DFT results

Q: What does r2SCAN give for Ga3InAu [P2_1/m, monoclinic]?
A: The interband ε2 (0.5 eV) is 153, the interband ε2 (0.75 eV) is 107, the interband ε2 (1 eV) is 81, the interband ε2 (1.25 eV) is 61, the interband ε2 (1.5 eV) is 44 and the interband ε2 (2 eV) is 26.